Calculated properties

* rhombohedral Li2NbBiO6 (R-3, no. 148): AM05 effective mass of electrons 0.76 mₑ
* triclinic Ga3Al3AsP5 (P1, no. 1), Be substituting for Al (site 1 of 3), site fraction 1/9: DFT (PBE) unit-cell parameter a 5.501 Å, b-axis length 6.746 Å, unit-cell edge length c 7.803 Å, average nearest-neighbor distance at the 4-coordinate dopant site 2.216 Å, volume change per atom -1.664 %
* tetragonal In2GaN3(100) surface (I-4m2, no. 119), d_slab = 6.9 Å: DFT (PBE) ionisation energy 5.4 eV
* trigonal ZrTiS2Se2 (P-3m1, no. 164), neutral Ti vacancy, 24-atom simulation cell: PBE+D3(BJ) density of states within about 0.4 eV of the Fermi energy 0.451 states/eV per atom
* α-quartz SiO2(0001) surface, d_slab = 9.1 Å: DFT (PBEsol) electron affinity 4.8 eV; vs experimental value: SiO2 (phase not stated): electron affinity 0.9 eV
* orthorhombic Mn2CoAuAl4 (Pmmm, no. 47): DFT (PBEsol) unit-cell parameter a 2.863 Å, b-axis length 5.660 Å, unit-cell edge length c 6.460 Å, ρ 7.514 g/cc, average distance from each atom to its closest neighbor 2.548 Å, mean bond length at the Au site for 12-fold coordination 2.715 Å
* monoclinic HfSnS2Se2 (Cm, no. 8): PET-OMAD-S (machine-learned potential) bulk elastic modulus 38 GPa
* orthorhombic Na2MgSeS (I212121, no. 24): LAK (remark: doubtful: the cell isn't fully relaxed) volume 26 Å3/atom
* monoclinic HfZrTi2Si4 (Pm, no. 6): revTPSS density of states within about 0.4 eV of the Fermi energy 0.346 states/eV per atom
* cubic LiPd2Sn(110) surface (Fm-3m, no. 225), d_slab = 4.5 Å: DFT (PBE) computed energy gap 0.0 eV
* monoclinic PbGeO2 (Pc, no. 7), sheet, 2-layer: rev-vdW-DF2 electron affinity 2.7 eV
* rhombohedral AlTaCSi(11-20) surface (R3m, no. 160), d_slab = 4.6 Å: DFT (r2SCAN) WF 4.1 eV